CrMgSr2O6 in I4/m by PET-OMAD-S (machine-learned potential) -> min. optical phonon freq. at Γ (imag. as negative) 20.61 cm^-1
Ta3NaK2O9 in P-3m1 by MACE-MPA-0+D3(BJ) (machine-learned potential) -> volume 12.7 Å3/atom
Lu3La5O12 in Pm by AM05 (remark: doubtful: it includes the strain energy of another functional's geometry) -> ΔE_mix vs. Pnma La2O3 and Pnma Lu2O3 56.82 meV atom⁻¹
NiZnP in I4/mmm, lattice fixed to that of MgNiP by WC -> density of states within about 0.2 eV of the Fermi energy 0.399 states/eV per atom
Ga2Au2MgBa in P-3m1 by r2SCAN -> room-temperature resistivity 20.3 μΩ cm
K2InGaS4 in I-4 by MACE-MPA-0 (machine-learned potential) -> min. optical phonon freq. at Γ (imag. as negative) 52.51 cm^-1
SnAg2MgS4 in I-42m by vdW-DF3-opt1 -> volume 23.5 Å3/atom
ZnMnY2C in P4/mmm by HSE06 (remark: doubtful: it relaxed to a cell whose proportions differ from the given one's by over 8%) -> density of states within about 0.4 eV of the Fermi energy 0.394 states/eV per atom, spin polarization ratio near the Fermi energy 38.40 %, maximum local spin moment 3.744 Bohr magnetons
Zn2AlGaP2O2 in Pc by r2SCAN0 (remark: doubtful: it includes the strain energy of another functional's geometry) -> ΔE_mix vs. Pca21 ZnGaPO and Pca21 ZnAlPO 0.367 meV atom⁻¹
AlScY2S6 in R3 by MACE-MPA-0+D3(BJ) (machine-learned potential) -> volume 21.1 Å3/atom
Al3Hf6CN2 in C2/m by PET-OMAD-S (machine-learned potential) -> volume 15.7 Å3/atom
CuCaO2 in P4/mmm, uniaxial [110] strain of +0.75% by r2SCAN -> density of states within about 0.2 eV of the Fermi energy 0.174 states/eV per atom, average band velocity magnitude at E_F 6.778 10⁵ m/s, energy difference ΔE with respect to the unstrained lattice 0.675 meV atom⁻¹, applied uniaxial stress (σ > 0 for tension) 2.492 GPa
ordered Sn0.25Si0.75 in Imm2, uniaxial [001] strain of +1.6% by HSE06 -> volume 23.5 Å3/atom
Hg3Cd3Se2S4 in Cm by HSE12 -> calculated band gap 1.36 eV
Ga6BAs7 in R3m, lattice fixed to that of Al6BAs7 by r2SCAN -> mean distance to the closest neighbouring atom 2.373 Å, ⟨d⟩ from the Ga site to its 4 NNs 2.436 Å
CrMoV2 in F-43m, (001) biaxial strain, ε = +1.5% by HSE12s -> density of states within about 0.2 eV of the Fermi energy 0.788 states/eV per atom, average band velocity magnitude at E_F 5.286 10⁵ m/s, energy difference ΔE with respect to the unstrained lattice 6.119 meV atom⁻¹, mean in-plane stress σ_∥ (positive = tensile) 5.320 GPa